DFT results

Within HISS, VSeBr (space group P21/m) (at 2 GPa) is found to have a calculated band gap E_g of 1.19 eV.
Within r2SCAN, TaTiS3Se (space group P3m1) is found to have a near-Fermi-level density of states (DOS, window half-width ≈ 0.2 eV) of 0.400 states/eV per atom.
Within rVV10, ReNbS3Se (space group P3m1) is found to have an E_form of -0.72 eV atom⁻¹.
In experiments on YTaO4 (M fergusonite (monoclinic)), the highest zone-centre phonon is 825 cm⁻¹ (Raman-active modes only, Raman spectroscopy). Within MACE-MPA-0+D3(BJ) (machine-learned potential), yttrium orthotantalate (YTaO4) (space group P4/nbm) (remark: without LO-TO splitting) is found to have a highest-frequency Γ mode without LO–TO splitting of 786 cm^-1.
GaPt2CaGe (space group I4mm) was studied in r2SCAN, where its volume per atom equals 18.6 Å³ per atom.
Within LDA, Li4NI (space group P4/nmm) is found to have a volume per atom of 19.2 Å³ per atom.
Within revTPSS, Cu4AgLi5 (space group Cmmm) (remark: doubtful: it includes the strain energy of another functional's geometry) is found to have an E_form of 0.01 eV atom⁻¹.
Within r2SCAN, Ba3Sr3SSe3Te2 (space group Cm) is found to have a volume per atom of 35.4 Å³ per atom.
Pb2Ge3SeTe4 (space group Imm2) was studied in GW (G₀W₀@r2SCAN), where its calculated E_g (direct) equals 0.805 eV.
Within r2SCAN, SnTi4AgC2 (space group P-6m2) is found to have a near-Fermi-level density of states (DOS, window half-width ≈ 0.2 eV) of 0.577 states/eV per atom.
HgZnMgCl6 (space group Cm) was studied in PET-MAD-S 1.6+D3(BJ) (machine-learned potential), where its volume per atom equals 23.0 Å³ per atom.
Within rVV10+U, defect chalcopyrite manganese gallium sulfide (+3% biaxial strain in (001), no Poisson relaxation) is found to have a net spin moment of 0.71 μ_B/atom.
CoIrTa (space group P63/mmc) was studied in HSE06, where its lowest optical-branch frequency at the BZ center (negative for an imaginary mode) equals 116.0 cm^-1.
Within r2SCAN, YLi2NaAs2 (space group P-3m1) is found to have a conduction-band effective mass of 0.45 mₑ.
Within PBEsol, Ni2CuSc3 (space group P4/mmm) is found to have an elastic stiffness constant C33 of 176.7 GPa, an elastic stiffness constant C44 of 50.99 GPa, an unscreened plasma energy averaged over polarisation directions of 5.613 eV, an ab-plane unscreened plasma frequency of 5.939 eV, a free-carrier plasma energy in the c direction of 4.896 eV and a ρ × λ (directional average) of 8.339 10⁻¹⁶ Ω m².
Within HSE06, PtV (space group Pm-3m) (remark: doubtful) is found to have a spin polarisation near the Fermi level of 40.03 %.
ordered Sn0.375Ge0.625 (space group P-4m2) was studied in HSE06, where its calculated band gap E_g equals 0.00 eV.
ordered K0.5Na0.5AuS (space group Amm2) was studied in r2SCAN, where its conduction-band effective mass equals 0.62 mₑ.
MgCd2S3 (space group P3m1) (+2.4% biaxial strain in the (0001) plane) was studied in PBEsol, where its out-of-plane strain ε_⊥ for the (0001) orientation equals -2.099 %.
Within HSE06, ScAsSe (space group I4/mmm) (remark: without LO-TO splitting) is found to have a highest-frequency Γ mode without LO–TO splitting of 231 cm^-1.
Within B1WC, BaThRbCsS4 (space group P2/m) (cell parameters taken from CsRbThPbS4) is found to have a calculated E_g (direct) of 3.058 eV.
As measured, unstrained MnPt (P4/mmm) has an ordered moment of 4.3 μB (for Mn, atomically ordered). L10 MnPt ((110) biaxial strain, ε = +0.75%) was studied in optB88-vdW, where its near-Fermi-level density of states (DOS, window half-width ≈ 0.4 eV) equals 0.583 states/eV per atom, its highest spin magnetic moment among all atomic sites equals 3.555 μ_B, its strain energy per atom equals 1.314 meV/atom and its mean biaxial stress (tension positive) equals 1.930 GPa.
Within HSE06+D3(BJ), ordered Cd0.5Zn0.5I1.5Br0.5 (space group P1) (remark: doubtful) is found to have a hole conductivity effective mass (directional harmonic mean) of 0.703 mₑ.
Within r2SCAN+rVV10, ordered Sr0.5Ca0.5TiF5 (space group C2) is found to have a volume per atom of 15.5 Å³ per atom.